DFT results

At the GGA-PBEsol level, Ti$_7$SiN$_8$ (space group Fm-3m, no. 225) shows an atomic volume of 9.1 Å^3/atom.
According to r²SCAN, Zr$_3$Ni$_4$Ge$_4$ (space group Immm, no. 71) has an atomic volume of 15.0 Å^3/atom.